## isolated neutral Cl–Lu atom pair, lowest electronic state found, spin-unrestricted
scalar-relativistic r2SCAN results
net number of unpaired spins at a separation of 0.3 Å: 0.00
net number of unpaired spins at a separation of 0.35 Å: 0.00
net number of unpaired spins at a separation of 0.4 Å: 0.00
net number of unpaired spins at a separation of 0.45 Å: 2
net number of unpaired spins at a separation of 0.5 Å: 0.00
net number of unpaired spins at a separation of 0.6 Å: 0.00

## isolated neutral Mn–Au atom pair, lowest electronic state found, spin-unrestricted
scalar-relativistic r2SCAN results
net number of unpaired spins at a separation of 1.4 Å: 4
net number of unpaired spins at a separation of 1.5 Å: 4
net number of unpaired spins at a separation of 1.6 Å: 6
net number of unpaired spins at a separation of 1.8 Å: 6
net number of unpaired spins at a separation of 2 Å: 6
net number of unpaired spins at a separation of 2.2 Å: 6

## isolated neutral Ba–W atom pair, lowest electronic state found, spin-unrestricted
scalar-relativistic r2SCAN results
net number of unpaired spins at a separation of 0.4 Å: 0.00
net number of unpaired spins at a separation of 0.45 Å: 0.00
net number of unpaired spins at a separation of 0.5 Å: 0.00
net number of unpaired spins at a separation of 0.6 Å: 0.00
net number of unpaired spins at a separation of 0.8 Å: 0.00
net number of unpaired spins at a separation of 0.9 Å: 0.00

## isolated neutral Cd–Ta atom pair, lowest electronic state found, spin-unrestricted
scalar-relativistic Hartree-Fock results
remark: unlike r2SCAN's
net number of unpaired spins at a separation of 0.4 Å: 3
net number of unpaired spins at a separation of 0.7 Å: 5
net number of unpaired spins at a separation of 0.8 Å: 5

## isolated neutral Co–Kr atom pair, lowest electronic state found, spin-unrestricted
scalar-relativistic CCSD(T) results
remark: unlike r2SCAN's
net number of unpaired spins at a separation of 0.4 Å: 1

## isolated neutral Be–W atom pair, lowest electronic state found, spin-unrestricted
scalar-relativistic r2SCAN results
net number of unpaired spins at a separation of 0.7 Å: 2
net number of unpaired spins at a separation of 0.8 Å: 2
net number of unpaired spins at a separation of 0.9 Å: 2
net number of unpaired spins at a separation of 1 Å: 2
net number of unpaired spins at a separation of 1.1 Å: 2
net number of unpaired spins at a separation of 1.2 Å: 2

## isolated neutral Y–Ta atom pair, lowest electronic state found, spin-unrestricted
scalar-relativistic r2SCAN results
remark: spin-contaminated, so the true ground state's may differ
net number of unpaired spins at a separation of 1.4 Å: 0.00
net number of unpaired spins at a separation of 1.5 Å: 0.00
net number of unpaired spins at a separation of 1.6 Å: 0.00
net number of unpaired spins at a separation of 1.8 Å: 0.00

## isolated neutral N–Bi atom pair, lowest electronic state found, spin-unrestricted
scalar-relativistic ωB97M-V results
remark: unlike r2SCAN's
net number of unpaired spins at a separation of 0.45 Å: 0.00
net number of unpaired spins at a separation of 0.5 Å: 0.00

## isolated neutral Co–Cd atom pair, lowest electronic state found, spin-unrestricted
scalar-relativistic MP2 results
remark: unlike r2SCAN's
net number of unpaired spins at a separation of 1 Å: 3
net number of unpaired spins at a separation of 1.5 Å: 3
net number of unpaired spins at a separation of 1.6 Å: 3

## isolated neutral Fe–As atom pair, lowest electronic state found, spin-unrestricted
scalar-relativistic Hartree-Fock results
remark: unlike r2SCAN's
net number of unpaired spins at a separation of 1.6 Å: 3
net number of unpaired spins at a separation of 1.8 Å: 3
net number of unpaired spins at a separation of 2 Å: 3

## isolated neutral Be–V atom pair, lowest electronic state found, spin-unrestricted
scalar-relativistic r2SCAN results
net number of unpaired spins at a separation of 0.35 Å: 1
net number of unpaired spins at a separation of 0.4 Å: 1
net number of unpaired spins at a separation of 0.45 Å: 1
net number of unpaired spins at a separation of 0.5 Å: 1
net number of unpaired spins at a separation of 0.6 Å: 1
net number of unpaired spins at a separation of 0.7 Å: 1

## isolated neutral B–Re atom pair, lowest electronic state found, spin-unrestricted
scalar-relativistic r2SCAN results
remark: spin-contaminated, so the true ground state's may differ
net number of unpaired spins at a separation of 1.1 Å: 2
net number of unpaired spins at a separation of 1.2 Å: 2
net number of unpaired spins at a separation of 1.3 Å: 2
net number of unpaired spins at a separation of 1.4 Å: 2
net number of unpaired spins at a separation of 1.5 Å: 2
net number of unpaired spins at a separation of 1.6 Å: 2

## isolated neutral Y–Ba atom pair, lowest electronic state found, spin-unrestricted
scalar-relativistic ωB97M-V results
remark: unlike r2SCAN's
net number of unpaired spins at a separation of 0.7 Å: 1
net number of unpaired spins at a separation of 1.5 Å: 3
net number of unpaired spins at a separation of 2.2 Å: 1
net number of unpaired spins at a separation of 2.4 Å: 1

## an isolated pair of neutral Al and Re atoms, lowest electronic state found, spin-unrestricted
scalar-relativistic CCSD(T) results
remark: unlike r2SCAN's
net number of unpaired spins at a separation of 0.9 Å: 2

## isolated neutral Kr–Pt atom pair, lowest electronic state found, spin-unrestricted
scalar-relativistic r2SCAN results
net number of unpaired spins at a separation of 1.4 Å: 0.00
net number of unpaired spins at a separation of 1.5 Å: 0.00
net number of unpaired spins at a separation of 1.6 Å: 0.00
net number of unpaired spins at a separation of 1.8 Å: 0.00
net number of unpaired spins at a separation of 2 Å: 0.00
net number of unpaired spins at a separation of 2.2 Å: 0.00

## single gas-phase pair of neutral Zn atoms, lowest electronic state found, spin-unrestricted
scalar-relativistic MP2 results
remark: unlike r2SCAN's
net number of unpaired spins at a separation of 1.4 Å: 0.00

## isolated neutral Rh–La atom pair, lowest electronic state found, spin-unrestricted
scalar-relativistic ωB97M-V results
remark: unlike r2SCAN's
net number of unpaired spins at a separation of 0.7 Å: 4

## isolated neutral Co–Rh atom pair, lowest electronic state found, spin-unrestricted
scalar-relativistic LDA results
remark: unlike r2SCAN's
net number of unpaired spins at a separation of 1.6 Å: 2

## isolated neutral Ca–Fe atom pair, lowest electronic state found, spin-unrestricted
scalar-relativistic CCSD(T) results
remark: unlike r2SCAN's
net number of unpaired spins at a separation of 2 Å: 4

## isolated neutral B–Ir atom pair, lowest electronic state found, spin-unrestricted
scalar-relativistic r2SCAN results
net number of unpaired spins at a separation of 1.2 Å: 0.00
net number of unpaired spins at a separation of 1.3 Å: 0.00
net number of unpaired spins at a separation of 1.4 Å: 0.00
net number of unpaired spins at a separation of 1.5 Å: 2

## isolated neutral Ge–Pt atom pair, lowest electronic state found, spin-unrestricted
scalar-relativistic Hartree-Fock results
remark: unlike r2SCAN's
net number of unpaired spins at a separation of 1.2 Å: 2

## isolated neutral Na–K atom pair, lowest electronic state found, spin-unrestricted
scalar-relativistic MP2 results
remark: unlike r2SCAN's
net number of unpaired spins at a separation of 0.7 Å: 0.00

## isolated neutral Mn–Pb atom pair, lowest electronic state found, spin-unrestricted
scalar-relativistic MP2 results
remark: unlike r2SCAN's
net number of unpaired spins at a separation of 1 Å: 5
net number of unpaired spins at a separation of 1.3 Å: 5
net number of unpaired spins at a separation of 1.4 Å: 5

## isolated neutral Be–Sn atom pair, lowest electronic state found, spin-unrestricted
scalar-relativistic r2SCAN results
net number of unpaired spins at a separation of 0.4 Å: 0.00
net number of unpaired spins at a separation of 0.45 Å: 0.00
net number of unpaired spins at a separation of 0.5 Å: 0.00
net number of unpaired spins at a separation of 0.6 Å: 2
net number of unpaired spins at a separation of 0.7 Å: 2
net number of unpaired spins at a separation of 0.8 Å: 2

## isolated neutral Cs–Pb atom pair, lowest electronic state found, spin-unrestricted
scalar-relativistic Hartree-Fock results
remark: unlike r2SCAN's
net number of unpaired spins at a separation of 0.7 Å: 5
net number of unpaired spins at a separation of 0.9 Å: 3
net number of unpaired spins at a separation of 1 Å: 3

## isolated neutral Zn–In atom pair, lowest electronic state found, spin-unrestricted
scalar-relativistic CCSD(T) results
remark: unlike r2SCAN's
net number of unpaired spins at a separation of 1.5 Å: 1

## an isolated pair of neutral Cl and Ca atoms, lowest electronic state found, spin-unrestricted
scalar-relativistic r2SCAN results
net number of unpaired spins at a separation of 0.2 Å: 5
net number of unpaired spins at a separation of 0.3 Å: 3
net number of unpaired spins at a separation of 0.35 Å: 3
net number of unpaired spins at a separation of 0.4 Å: 1
net number of unpaired spins at a separation of 0.45 Å: 1
net number of unpaired spins at a separation of 0.6 Å: 3

## isolated neutral Br–Cd atom pair, lowest electronic state found, spin-unrestricted
scalar-relativistic r2SCAN results
net number of unpaired spins at a separation of 1.6 Å: 1
net number of unpaired spins at a separation of 1.8 Å: 1
net number of unpaired spins at a separation of 2 Å: 1
net number of unpaired spins at a separation of 2.2 Å: 1
net number of unpaired spins at a separation of 2.4 Å: 1

## isolated neutral Pd–Re atom pair, lowest electronic state found, spin-unrestricted
scalar-relativistic r2SCAN results
net number of unpaired spins at a separation of 1 Å: 3
net number of unpaired spins at a separation of 1.2 Å: 1
net number of unpaired spins at a separation of 1.3 Å: 1
net number of unpaired spins at a separation of 1.4 Å: 1
net number of unpaired spins at a separation of 1.5 Å: 1
net number of unpaired spins at a separation of 1.6 Å: 3

## an isolated pair of neutral H and V atoms, lowest electronic state found, spin-unrestricted
scalar-relativistic ωB97M-V results
remark: unlike r2SCAN's
net number of unpaired spins at a separation of 0.45 Å: 2
net number of unpaired spins at a separation of 0.5 Å: 2
net number of unpaired spins at a separation of 0.6 Å: 2
net number of unpaired spins at a separation of 0.7 Å: 2
net number of unpaired spins at a separation of 0.8 Å: 2

## isolated neutral Y–Ag atom pair, lowest electronic state found, spin-unrestricted
scalar-relativistic CCSD(T) results
remark: unlike r2SCAN's
net number of unpaired spins at a separation of 0.5 Å: 2
net number of unpaired spins at a separation of 1.8 Å: 0.00

## an isolated pair of neutral He and Te atoms, lowest electronic state found, spin-unrestricted
scalar-relativistic r2SCAN results
net number of unpaired spins at a separation of 0.8 Å: 0.00
net number of unpaired spins at a separation of 0.9 Å: 0.00
net number of unpaired spins at a separation of 1 Å: 0.00
net number of unpaired spins at a separation of 1.1 Å: 0.00
net number of unpaired spins at a separation of 1.2 Å: 0.00
net number of unpaired spins at a separation of 1.3 Å: 0.00